Computed values

With r2SCAN ΔSCF on r2SCAN+rVV10 geometries, we obtain for a Mo atom (bonded to 2 O and 2 Cl, and to Ge of the surface) of intact adsorbed MoO2Cl2 on Si₀.₅Ge₀.₅(100)-p(2×2) (clean, asymmetric-dimer model) (adsorbate coverage of 0.82 per nm²) (remark: not checked against measurements; one random arrangement of the alloy; at best metastable, as a reacted form is lower; less sure for a transition metal in a compound) an initial-state part of the Mo 3d5/2 shift (relative to Mo bonded to 2 O and 2 Cl in gaseous MoO2Cl2) of -0.42 eV.